Computed values

ScHfSbO6 (P312) by DFT (PBEsol) -> B0 167 GPa